{"formula": "monoclinic intermetallic CoAgSn4", "sg": "C2/c", "xc": "r2SCAN", "mean atoms-in-molecules (AIM) basin volume for Co [Å3]": 13.7, "mean atoms-in-molecules (AIM) basin volume for Ag [Å3]": 23.2, "mean atoms-in-molecules (AIM) basin volume for Sn [Å3]": 25.8}
{"formula": "monoclinic scandium niobium aluminum carbide Sc4Nb2Al3C3", "sg": "C2/c", "xc": "r2SCAN", "mean atoms-in-molecules (AIM) basin volume for Sc [Å3]": 10.9, "mean atoms-in-molecules (AIM) basin volume for Nb [Å3]": 15.3, "mean atoms-in-molecules (AIM) basin volume for Al [Å3]": 26.0, "mean atoms-in-molecules (AIM) basin volume for C [Å3]": 14.7}
{"formula": "HfTiIr2", "sg": "Cmcm", "xc": "r2SCAN", "mean atoms-in-molecules (AIM) basin volume for Hf [Å3]": 12.2, "mean atoms-in-molecules (AIM) basin volume for Ti [Å3]": 9.4, "mean atoms-in-molecules (AIM) basin volume for Ir [Å3]": 21.8}
{"formula": "La2AgGa7", "sg": "P-4m2", "xc": "r2SCAN", "mean atoms-in-molecules (AIM) basin volume for La [Å3]": 23.3, "mean atoms-in-molecules (AIM) basin volume for Ag [Å3]": 21.4, "mean atoms-in-molecules (AIM) basin volume for Ga [Å3]": 19.4}
{"formula": "monoclinic intermetallic La3Pt4Zn2", "sg": "C2/m", "xc": "r2SCAN", "mean atoms-in-molecules (AIM) basin volume for La [Å3]": 20.9, "mean atoms-in-molecules (AIM) basin volume for Pt [Å3]": 26.4, "mean atoms-in-molecules (AIM) basin volume for Zn [Å3]": 15.2}
{"formula": "orthorhombic intermetallic La2Ag5Zn3", "sg": "Ibam", "xc": "r2SCAN", "mean atoms-in-molecules (AIM) basin volume for La [Å3]": 23.5, "mean atoms-in-molecules (AIM) basin volume for Ag [Å3]": 22.4, "mean atoms-in-molecules (AIM) basin volume for Zn [Å3]": 16.6}
{"formula": "triclinic C20H10Cl2N2O2 (dichloroquinacridone)", "sg": "P-1", "xc": "r2SCAN+rVV10", "mean atoms-in-molecules (AIM) basin volume for C [Å3]": 9.2, "mean atoms-in-molecules (AIM) basin volume for H [Å3]": 5.2, "mean atoms-in-molecules (AIM) basin volume for O [Å3]": 15.9, "mean atoms-in-molecules (AIM) basin volume for N [Å3]": 12.8, "mean atoms-in-molecules (AIM) basin volume for Cl [Å3]": 30.1}
{"formula": "cubic intermetallic FeRh7", "sg": "Fm-3m", "xc": "r2SCAN", "mean atoms-in-molecules (AIM) basin volume for Fe [Å3]": 9.9, "mean atoms-in-molecules (AIM) basin volume for Rh [Å3]": 14.1}